Calculations on a 2D slab of Mn2AsPS6 (+1.5% biaxial strain in its plane) with GGA-PBEsol yield a maximum local spin moment of 1.946 Bohr magnetons.
With PBE+D3(BJ), we obtain for ordered Mg0.5Zn0.5H2O2 (space group P2/m) (-1.2% biaxial strain in the (100) plane) a calculated bandgap energy of 3.2 eV.
With PET-OMAD-S (machine-learned potential), we obtain for HfSi3CGe3 (space group Pmm2) a mean atomic volume of 19 Å³ per atom.
With PBE0@PBE, we obtain for ordered Sn0.5Si0.5O2 (space group P2_1/c) (on the lattice of SnGeO4) a calculated bandgap energy of 3.4 eV.
Calculations on ordered Sn0.5Ge0.5 (space group F-43m) with GGA-PBEsol yield a mean atomic volume of 29 Å³ per atom.
With r²SCAN, we obtain for Sr2ZrSnO6 (space group Fm-3m) a calculated bandgap energy of 5.0 eV.
With GGA-PBEsol, we obtain for antiperovskite MgCo3C a net magnetization of 0.2 Bohr magnetons per atom.
Calculations on Pb3SSe2 (space group P-3m1) with GGA-PBEsol (remark: without LO-TO splitting) yield a highest-frequency Γ mode without LO–TO splitting of 125 cm⁻¹.
With GGA-PBE, we obtain for PdNi2 (space group I4/mmm) (spins ferromagnetic) a net magnetization of 0.5 Bohr magnetons per atom.
Calculations on ordered Ba0.5Sr0.5HfO3 (space group Fm-3m) with r²SCAN (remark: doubtful) yield a hole effective mass (harmonic mean over directions) of 1.247 mₑ.
With GGA-PBEsol, we obtain for Pd2Pt6GeSi7 (space group Pm) (on the lattice of Pd2Ni6GeSi7) a nearest-neighbor distance averaged over all atoms of 2.347 Å.
With WC, we obtain for Li2PbNb2O7 (space group I4/mmm) a CBM effective mass of 0.42 mₑ.
With SCAN, we obtain for HfTaNbC3 (space group I4mm) a density of states within about 0.2 eV of the Fermi energy of 0.296 states/eV per atom.
With GGA-PBE, we obtain for cubic perovskite PbSnO3 (space group Pm-3m) a cell length a of 4.129 Å, a ρ of 8.820 g/cc and a nearest-neighbor distance averaged over all atoms of 2.236 Å. As measured, PbSnO3 (phase not stated) has a density of 8.1 g/cm³.
With WC, we obtain for RuSi2 (space group Fm-3m) a calculated bandgap energy of 0.0 eV.
With r²SCAN, we obtain for AuGa2 (space group P-3m1) a density of states within about 0.2 eV of the Fermi energy of 0.332 states/eV per atom, an arithmetic mean of the Voigt and Reuss shear moduli of 20.04 GPa, an E_VRH of 54.85 GPa, an elastic stiffness constant C11 of 73.77 GPa, an elastic stiffness constant C12 of 51.35 GPa and an elastic stiffness constant C13 of 81.68 GPa.
Calculations on a 2D slab of ordered Zr0.5Ti0.5SnS4 (+3% biaxial strain in its plane) with GGA-PBE yield a CBM effective mass of 1.38 mₑ.
With GGA-PBE, we obtain for MoReSe4 (space group P-6m2) a density of states within about 0.2 eV of the Fermi energy of 0.565 states/eV per atom.
With GGA-PBE, we obtain for Mg3ScAg4 (space group Im-3m) a formation energy from the elements of -0.2 eV/atom.
Calculations on K2WO4 (space group C2/m) (+1.6% biaxial strain in the (001) plane) with PBE0@PBE yield a calculated smallest direct gap of 7.124 eV.
Calculations on NaMnAs (space group P4/nmm) (+1.2% biaxial strain in the (110) plane) with GGA-PBEsol yield a net magnetization of 0.0 Bohr magnetons per atom.
Calculations on TcO2 (space group P42/mnm) with GGA-PBE yield a mean atomic volume of 11 Å³ per atom.
Calculations on Rb3Cl2Br (space group P-3m1) (on the lattice of Cs3Cl2Br) with PBE0@PBE yield a calculated bandgap energy of 5.9 eV.
With WC, we obtain for Nb2CAs MAX phase (remark: doubtful: it includes the strain energy of another functional's geometry) a formation energy from the elements of -0.8 eV/atom.